Computed values

* amorphous In-Ga-O with In:Ga = 1:1, Ga atom (neighbours O at 1.81, 1.88 and 1.97 Å; H at 1.56 Å; nearest metal Ga at 2.77 Å; 1.56 Å from the defect) at an O vacancy holding one H (charge -1; as H on metal; the missing O was bonded to 1 In and 2 Ga; nearest metals Ga at 2.0 Å, Ga at 2.2 Å, In at 2.3 Å, In at 2.8 Å and In at 3.5 Å): r2SCAN (remark: such values missed their lab check; a learned potential made the glass; metals trap two of the electrons, and in HSE06 such forms are almost never as stable as charge +1; includes a lasting rearrangement of the glass) nuclear quadrupole coupling constant C_Q of ⁷¹Ga 33.8 MHz, quadrupolar asymmetry parameter η_Q 0.61
* one H atom on free-standing monolayer 1H-WSe2 with two Se vacancies, one in each face and as close as they can be: RPBE-D3(0) on r²SCAN+rVV10 geometries (remark: barely checked against measurements) energy required to remove the atom from its most stable site to the free-atom state 2.35 eV, ΔE relative to ½ H2, deepest site -0.06 eV
* protonolysis reaction WBr3I2(g) + HI(g) → WBr2I3(g) + HBr(g): transition-state theory with Eckart tunneling on ωB97M-V//ωB97X-D3(BJ) (remark: this method missed its lab check on rates; strong spin-orbit coupling is left out) log10(k_∞/cm³ molecule⁻¹ s⁻¹) at 100 °C -18.1, log10(k_∞/cm³ molecule⁻¹ s⁻¹) at 200 °C -17.2, log10(k_∞/cm³ molecule⁻¹ s⁻¹) at 300 °C -16.6, log10(k_∞/cm³ molecule⁻¹ s⁻¹) at 400 °C -16.2
* CHCHCHCHCH* → CHCHCCHCH* + H* on Co/Si-terminated CoSi2(110): rev-vdW-DF2 (remark: this method missed its lab check) activation energy (E_a) relative to the adsorbed reactant state 0.56 eV
* Ru(0001), with a full layer of H in fcc hollows, surface Ru atom (bonded to 2 H and 9 Ru; level with the adsorbate-free surface's top heavy atom; one of 3 alike) beside reacted Mo(NtBu)2(NMe2)2 (turned into C12H31MoN4 (with H from the slab, with no bond to the surface)), coverage 0.63 per nm²: r²SCAN on r²SCAN+rVV10 geometries (remark: other products may be lower) ground-state Bader charge of Ru 0.08 e, final-state partial charge on Ru from Bader analysis, including the charge of the core hole -0.23 e
* InGaZnO4 (amorphous), In atom (bonded to 5 O; to 6 O without the defect; 2.81 Å from the defect) at an O vacancy with one H 2.6 Å away (charge -1; as H on metal; the missing O was bonded to 1 In, 1 Ga and 1 Zn; the metals nearest to the vacant site are In at 1.5 Å, Ga at 1.6 Å, Ga at 2.6 Å, Ga at 3.5 Å and Ga at 3.6 Å): LAK on r²SCAN geometries (remark: such values missed their lab check, which had only other elements; a learned potential made the glass; the structure isn't a minimum in HSE06; metals trap two of the electrons, and in HSE06 such forms are almost never as stable as charge +1) ¹¹⁵In NQCC (C_Q) 309 MHz
* zincblende boron nitride, Sn-vacancy pair (Sn_B–Vac_B), in the lowest-energy configuration along its migration path: r2SCAN (remark: not checked against measurements) algebraically smallest eigenvalue of P_ij, the elastic dipole tensor, in the -2 charge state with E_F at the valence-band edge (positive if the crystal expands) 19.0 eV, second-largest principal value of the elastic dipole tensor P_ij at q = -2 with the Fermi level at the valence band edge (positive sign for expansion) 47.4 eV, maximum eigenvalue of the elastic dipole tensor P_ij for q = -2 and E_F = E_VBM (positive = expansive) 58.4 eV
* amorphous SiO2 on monolayer MoS2, Si atom (bonded to 3 O at 1.62 to 1.66 Å and 1 Si at 2.35 Å; 1.6 Å from the defect's centre; 3.1 Å into the amorphous SiO2 from the interface) at an O vacancy (charge 0; 1.8 Å into the amorphous SiO2 from the interface) in a stack: PBEsol ΔSCF on HSE06+D3(BJ) geometries (remark: atoms' shifts narrowly missed their lab check; one small model of the interface; the frozen core made Si's shifts 12% too large in test molecules) Si 2p core-level shift relative to the same atom in the defect-free structure -0.76 eV, initial-state part of the defect-induced Si 2p BE shift (same atom, with vs. without the defect) -0.32 eV, Si 2p chemical shift due to final-state effects, relative to the same atom in the defect-free system -0.44 eV